Calculated properties

La6IrP2Se3 in #12
functional: r²SCAN+rVV10
shear modulus: 38.5 GPa
Young's modulus: 98.5 GPa
Poisson coefficient: 0.28
crystal density: 6.59 g/cm³
modulus of hydrostatic compression: 74.2 GPa
Ranganathan–Ostoja-Starzewski anisotropy index: 0.63

Cu2SbTe2 in #194
functional: r²SCAN+rVV10
shear modulus: 17.5 GPa
Young's modulus: 46.7 GPa
Poisson coefficient: 0.33
crystal density: 7.41 g/cm³
modulus of hydrostatic compression: 43.2 GPa
Ranganathan–Ostoja-Starzewski anisotropy index: 1.3